Calculated properties

With SevenNet-0 (machine-learned potential), we obtain for KLiTa<sub>2</sub>O<sub>6</sub> [C2] (remark: without LO-TO splitting) a highest phonon wavenumber at q = 0 (without LO–TO splitting) of 748 cm^-1.